α-cristobalite SiO2(101) with 4.9 single silanols per nm², reaction O-Mg(C5H5)* + N2H4 → O-Mg(NHNH2)* + CpH (co-reactant's ligand exchange; following O-H* + MgCp2 → O-Mg(C5H5)* + CpH; the grafted Mg is bonded to one O and one OH of the surface), 1.63 nm² cell by transition-state theory on rev-vdW-DF2//r2SCAN+rVV10 (remark: r2SCAN+rVV10 missed its lab check on barriers; a lower path may exist; the products lie above the transition state) → base-10 log of the elementary-step rate constant, in s⁻¹, from the adsorbed initial state at 400 °C 5.9